Within DFT-r2SCAN, the (010) surface of Cs2PbTe2 (Ibam) is found to have an ionisation energy of 3.35 eV.